Calculated properties

Compound & Space group & Theory & Interband ε_2 at 0.5 eV & Interband ε_2 at 0.75 eV & Interband ε_2 at 1 eV & Interband ε_2 at 1.25 eV & Interband ε_2 at 1.5 eV & Interband ε_2 at 2 eV \\
\hline
Pd3Zn4 & R-3m & r²SCAN & 114 & 41 & 18 & 15 & 8.3 & 7.5 \\